Computed values

Task: estimate the HISS result for a Ga vacancy near the interface between Al₂SiO₅ and GaN(0001) (GaN (0001) Ga-face against Al₂SiO₅, interface 1, 3.5 Å into GaN, site bonded to 4 N) (remark: one site in one model; the same calculation in HSE06 missed its lab check).
Answer: effective correlation energy U_eff at charge state -1 0.31 eV and effective correlation energy U_eff at charge state -2 0.56 eV

Q: What does HISS give for interstitial H near the interface of Al2O3 on In-terminated InAs(001) (7.1 Å into the InAs from interface 1, the upper cation-terminated (001) face of InAs against Al2O3, bonded to 1 As at charge +1, bonded to 1 In at charge -1) (remark: one site in one model; its depth differs with its charge; the same calculation in HSE06 missed its lab check)?
A: The effective correlation energy U_eff at charge state 0 is -0.97 eV.

Task: estimate the DFT-r2SCAN result for an O vacancy near the interface of HfSiO4 on Si(001) (4.0 Å into the amorphous HfSiO4 from interface 1, the upper (001) face of Si against HfSiO4, at a site bonded to 2 Hf + 1 Si) (remark: one site in one model; includes a wider rearrangement of the stack; a nearby site is lower; a lower state of another sort isn't counted; the defect moves or rebonds away from this site; not converged with the cell's size; a lower structure may be missing; the same calculation in HSE06 missed its lab check).
Answer: effective correlation energy U_eff at charge state +1 0.36 eV

Q: What does DFT-HSE06 give for interstitial H near the interface of nitrided SiO2 on Si0.75Ge0.25(110) strained to Si (distance to interface 2 = 5.1 Å, in a-SiO₂, CN(O) = 1 at q = +1, CN(Si) = 1 at q = -1) (remark: one site in one model; its depth differs with its charge; this method missed its lab check)?
A: The effective correlation energy U_eff at charge state 0 is -1.91 eV.

Q: What does DFT-r2SCAN give for substitutional N at the Si site near the interface between SiO₂ and the polar faces of 4H-SiC (in 4H-SiC at a depth of 0.6 Å from its C-face (0001̄) interface with SiO₂ (no. 2), 4 C in the site's first shell) (remark: one site in one model; includes a wider rearrangement of the stack; the same calculation in HSE06 missed its lab check)?
A: The effective correlation energy U_eff at charge state 0 is 0.64 eV, the effective correlation energy U_eff at charge state -1 is 1.69 eV and the effective correlation energy U_eff at charge state -2 is -0.13 eV.

Q: What does DFT-HSE06 give for an As vacancy near the interface of Al2O3 on As-terminated GaAs(001) (0.7 Å into the GaAs from interface 1, the upper As-terminated (001) face of GaAs against Al2O3, at a site bonded to 2 Al + 2 Ga) (remark: one site in one model; includes a wider rearrangement of the stack; the defect moves or rebonds away from this site; this method missed its lab check)?
A: The effective correlation energy U_eff at charge state 0 is 0.39 eV.

Q: What does HISS give for Ga_As near the interface of Al₂O₃-capped, cation-terminated In₀.₅Ga₀.₅As(001) (in the In₀.₅Ga₀.₅As slab, 4.7 Å away from its lower cation-terminated (001) boundary with Al₂O₃ (interface no. 2), bonded neighbours 2 Ga and 2 In) (remark: one site in one model; not converged with the cell's size; the same calculation in HSE06 missed its lab check)?
A: The effective correlation energy U_eff at charge state +1 is 0.20 eV, the effective correlation energy U_eff at charge state 0 is 0.46 eV and the effective correlation energy U_eff at charge state -1 is 0.36 eV.

Task: estimate the HISS result for H_i in the interfacial region of HfO₂ on Ge(001) (3.8 Å into the amorphous HfO2 from interface 1, the upper (001) face of Ge against HfO2, bonded to 1 O at charge +1, bonded to 3 Hf at charge -1) (remark: one site in one model; includes a wider rearrangement of the stack; its rebonding leaves an atom further out short of a bond; its depth differs with its charge; the same calculation in HSE06 missed its lab check).
Answer: effective correlation energy U_eff at charge state 0 -2.26 eV